Calculated properties

* amorphous HfO2/monolayer WS2 stack, S atom (bonded to 3 W at 2.37 to 2.38 Å; 3.2 Å from the defect's centre; 1.4 Å into the monolayer WS2 from the other interface) at an S vacancy (charge -1; spin moment 1 μB; 1.5 Å into the monolayer WS2 from the interface) in a stack: PBEsol ΔSCF on HSE06+D3(BJ) geometries (remark: atoms' shifts narrowly missed their lab check; one small model of the interface) initial-state part of the S 2p shift (relative to the mean line inside the monolayer WS2 without the defect) -0.62 eV, final-state (screening) part of the S 2p shift (relative to the mean line inside the monolayer WS2 without the defect) 0.07 eV